Calculated properties

Formula	Symmetry	System	Method	Remark	Result
O-vacancy defect in an a-Ga-Zn-O film composition of Ga:Zn = 1:5 (atomic)	-	sample #5, 150 atoms	DD-PBE0 + transition-state theory with r²SCAN prefactors	a learned potential made the glass; not checked against measurements	log10 of the defect's diffusivity in cm²/s (charge +2, at 100 °C) -21.6; log10 of the defect's diffusivity in cm²/s (charge +2, at 200 °C) -17.2; log10 of the defect's diffusivity in cm²/s (charge +2, at 300 °C) -14.5; log10 of the defect's diffusivity in cm²/s (charge +2, at 400 °C) -12.6
HexSH adsorbed on TiN(111), with a full layer of O in the places of the next N, and H on one O in three	-	molecularly adsorbed at 0.62 per nm²	r²SCAN+rVV10	an idealized termination	deformation energy of the surface 0.05 eV; deformation energy of the adsorbate 0.02 eV; interaction energy of the deformed adsorbate and surface -1.06 eV; nonlocal dispersion term of the adsorption energy -0.54 eV
V_O with 2 added Cl near the a-Al₂O₃/a-InGaZnO₄ interface	-	d_int = 0.6 Å (in a-Al₂O₃, from interface #1)	HSE06 hybrid DFT	one site in one model; a lower structure may be missing; not checked against measurements	passivation reaction energy (negative if exothermic) exchanging atoms with Cl2 molecules (Fermi level at mid-gap of amorphous InGaZnO4) 1.41 eV; passivation reaction energy (negative if exothermic) from 2 HCl, releasing H2 (Fermi level at mid-gap of amorphous InGaZnO4) 3.37 eV
elementary step Si₂H₆_ad → 2 SiH₃_ad on Mo(110) with a Cl precoverage of 8.9 × 10¹⁴ atoms/cm²	-	supercell area of 1.12 nm²	RPBE//rev-vdW-DF2	an adsorbed state may be short-lived; the layer rearranges into a higher form than its reference, and a lower one may exist; only an estimate, as no saddle converged; the reactant is unbound in this method, so this means little	activation barrier from the adsorbed reactant 2.51 eV
the reaction TiCl2* + H* → TiCl* + HCl* on Al-terminated Al3Ti(110)	-	-	optB88-vdW//rev-vdW-DF2	the same calculation in rev-vdW-DF2 missed its lab check	activation barrier from the separately adsorbed reactants 2.03 eV
α-cristobalite SiO₂(101) with 4.9 single Si-OH groups per nm²	-	reaction O-InMe2* + O3 → O-InMe(CH2-OOOH)* (oxidant's insertion; following O-H* + InMe3 → O-InMe2* + CH4; the grafted In is bonded to one O and one OH of the surface), 1.63 nm² supercell	rev-vdW-DF2//r²SCAN+rVV10	not checked against measurements; an electron probably moves on adsorption; one determinant describes ozone poorly; the surface has already gained unpaired spins	activation barrier (from the adsorbed state) 0.84 eV; overall barrier (largest rise from any state to a later one) 0.84 eV
wurtzite GaN containing 33.3 at.% lanthanum relative to total cations	-	(0001) film, 0% biaxial strain, one Ga₃₂La₁₆N₄₈ SQS	r²SCAN+rVV10	-	mean Bader charge of Ga 1.59 e; mean Bader charge of La 1.83 e; mean Bader charge of N -1.67 e
TiF₄	Pnma	-	RPBE//rev-vdW-DF2	not checked against measurements; has imaginary modes	harmonic free energy of formation at 200 °C (from solid Ti and F2 gas at 1 bar) -2.950 eV/atom; harmonic free energy of formation at 300 °C (from solid Ti and F2 gas at 1 bar) -2.889 eV/atom; harmonic free energy of formation at 400 °C (from solid Ti and F2 gas at 1 bar) -2.829 eV/atom
am-InGaZnO₄	-	In atom (with a share of the trapped electrons; neighbours O at 2.09, 2.13 and 2.17 Å; nearest metal Ga at 2.73 Å; 1.41 Å from the defect) at an O vacancy (charge 0; the missing O was bonded to 2 In and 1 Ga; nearest metals In at 1.4 Å, Ga at 1.7 Å, In at 2.2 Å, Ga at 3.7 Å and Ga at 3.7 Å)	LAK on r²SCAN geometries	such values missed their lab check, which had only other elements; a learned potential made the glass	quadrupole coupling C_Q of ¹¹⁵In -208 MHz; field-gradient asymmetry η 0.60
P at the symmetric [12̄10] tilt grain boundary with (101̄3) boundary plane in hcp Ru	-	Ru-site substitution, d = 3.6 Å from the GB plane, GB area per solute 0.67 nm²	r2SCAN meta-GGA	this method missed its lab check	segregation energy from a substitutional site in bulk Ru (negative if bound) 0.01 eV
Si	-	Nᵢ–Sb_{Si} complex, charge 0, atom: Sb with 4 Si at 2.54 to 2.78 Å, part of the defect	HSE06 ΔSCF on r²SCAN geometries	such values missed their lab check, which had only other elements; one k-point can split like atoms by about 0.3 eV	core-level Sb 3d binding-energy shift (relative to Sb on Si's site at charge +1) -0.97 eV
amorphous Al₂O₃ surface bearing 7.2 OH groups per nm²	-	reaction O-H* + HfCl4 → O-HfCl3* + HCl at a full inhibitor layer of aniline (bound by aniline + OH* → C6H6N* + H2O; 4.5 per nm²), at a gas pressure of 10 Pa, in a 1.11 nm² simulation cell	transition-state theory on HSE06-D3(BJ)//r²SCAN+rVV10	not checked against measurements; from a constrained structure, not a true saddle; one patch of a glass that a learned potential made; other bonds change too; the slab has a lower form; with estimated vibrations	log10 of the rate constant of the reaction from the adsorbed state in s⁻¹ (250 °C) -35.3
gaseous Mo(O)Et	-	name: ethyloxomolybdenum	B2GP-PLYP-D3(BJ)//ωB97X-D3(BJ)	the doublet is spin-contaminated, so the true gap may differ much	electronic energy of the doublet relative to the quartet 0.41 eV
Ge–Ge scission by F⁻ in aqueous media (germanium modeled as the Ge(GeH₃)F₂–GeH₃ cluster)	-	extra explicit waters: 3, etchant: 1 M, mechanism: associative	ωB97M-V/C-PCM//B3LYP-D4	this method missed its lab check	Gibbs energy of the fourth transition state relative to the separated reactants (H transfer, 25 °C) 96.9 kJ/mol; Gibbs energy of the product complex relative to the separated reactants (25 °C) -25.1 kJ/mol
(Ca, Ta) co-doped layered hexagonal GaN with 8.33% Ca and 4.17% Ta on the cation sites, layers held flat	-	cell and ions relaxed to zero stress, single Ga₄₂Ca₄Ta₂N₄₈ SQS cell	r2SCAN meta-GGA	not checked against measurements	energy relative to the wurtzite phase 382.7 meV per formula unit
gas-phase reaction Hf(CH3O)(MeCp)2(CH3) + C6H5OH → Hf(OC6H5)(MeCp)2(CH3) + CH3OH	-	second reactant: a molecular model of a phenolic hydroxyl; surface modeled: an oxidised carbon mask, or a resist	ωB97X-D3(BJ)	-	Hf-O distance (new bond in the first product) 1.99 Å; Hf-O Mayer bond order (new bond in the first product) 0.90; Hirshfeld charge on the Hf in the first product 0.57 e; H-O distance (new bond in the second product) 0.96 Å; H-O Mayer bond order (new bond in the second product) 0.98
bare copper(111)	-	tricarbonyl(trimethylenemethane)ruthenium adsorbed on a full inhibitor layer of 2,2,6,6-tetramethyl-3,5-heptanedione (enol) (bound by Hthd → C11H19O2* + ½ H2; 1.3 per nm²), surface cell area 1.48 nm²	r²SCAN+rVV10	not checked against measurements; the inhibitors move aside, over an unknown barrier	molecular adsorption energy (negative if bound) -0.69 eV
bare (110) face of NiAl	-	surface Al atom (bonded to 6 Ni and 3 Al, and to O of the adsorbate; 0.1 Å above the adsorbate-free surface's top heavy atom) beside intact adsorbed COS, surface concentration Γ = 1.08 nm⁻²	r²SCAN ΔSCF on r²SCAN+rVV10 geometries	its lab check passed, but had no case like this; its calibration, in a metal, may not carry over; at best metastable, as a reacted form is lower	core-level Al 2p3/2 binding energy (from the Fermi level, calibrated to one measured line) 72.98 eV
reaction Al(N(CH3)2)(dmap)* → Al(dmap)* + N(CH3)2* on Al-terminated θ-CuAl2(001)	-	dmap: 1-dimethylamino-2-propoxide	harmonic transition-state theory on optB88-vdW//rev-vdW-DF2	the same calculation in rev-vdW-DF2 missed its lab check on barriers; the saddle has no imaginary mode on a rigid slab	log10 of the forward rate constant in s⁻¹ (200 °C) 6.5; log10 of the forward rate constant in s⁻¹ (300 °C) 7.7; log10 of the forward rate constant in s⁻¹ (400 °C) 8.6; log10 of the backward rate constant in s⁻¹ (300 °C, per site at unit coverages) 8.9
gas-phase ion-pair formation e⁻ + SnH2(NCMe) → SnH(NCMe)⁺ + H⁻ + e⁻	-	NCMe: acetonitrile	B2GP-PLYP-D3(BJ)//ωB97X-D3(BJ)	not checked against measurements	thermochemical threshold energy at 0 K 7.91 eV
AlN (101̄0) surface, bare before adsorption, with 13.0 × 10¹⁴ H atoms/cm² adsorbed	-	0.93 nm² supercell	r²SCAN+rVV10	-	highest occupied level of the slab's upper half (relative to vacuum) -7.42 eV
gas-phase reaction SnMe(NMe2)3 + H2O → Sn(NMe2)3(OH) + CH4	-	-	PBE0-D3(BJ)	-	magnitude of the transition state's imaginary frequency 1372 cm-1; O-H distance in the transition state (breaking bond) 1.214 Å; Sn-C distance in the transition state (breaking bond) 2.488 Å; C-H distance in the transition state (forming bond) 1.409 Å; Sn-O distance in the transition state (forming bond) 2.184 Å
gas-phase dissociation SiMe3(OtBu) → SiMe2(OtBu) + CH3	-	-	r²SCAN-D4//ωB97X-D3(BJ)	not checked against measurements	bond dissociation energy at 0 K 3.62 eV
2H-WS₂	P6₃/mmc	Cu_{W} defect	DD-RSH-CAM	this method missed its lab check	highest stable charge 0.00 e